r2SCAN+rVV10 with HSE06 band edges predicts that the GeAsSe (001)/t-HfO$_{2}$ (001) interface has a barrier height for holes going from the film to the substrate of 2.19 eV and a barrier height for electrons going from the substrate to the film of -1.84 eV.